Computed values

compound; case; method; remark; isotropic component of the aluminum-27 hyperfine interaction [MHz]; ²⁷Al dipolar hyperfine coupling b (A∥ = a_iso + 2b) [MHz]
AlN; O_{N}-S_{N} complex, charge +1, spin 1/2, about C1 symmetry, nucleus: Al with 2 N at 1.86 to 1.87 Å, 1 O at 1.97 Å and 1 S at 2.28 Å, with the most spin; HSE06; "this charge is never the stable one; the isotropic part lacks core polarization"; 412; 30.3
corundum (Al2O3); C_{O}-Ge_{Al} complex, charge +1, spin 1, about C1 symmetry, nucleus: Al with 5 O at 1.79 to 1.99 Å and 1 C at 2.19 Å, 2.19 Å from the atom with the most spin; DD-PBE0 on HSE06 geometries; the isotropic part lacks core polarization; 19.0; 5.81